Crystal	Symmetry	System	Functional	ΔE$_{sub}$ [eV]
WMo9Ge6	C2	Pb substituting for Mo (6-fold site), 1 in 18	r2SCAN	4.41
Mg$_{3}$CdTe$_{4}$	#115	I on the Te site ($\mathrm{I_{Te}}$) (next to 2 Cd and 2 Mg), 1/16 substitution	PBEsol	0.96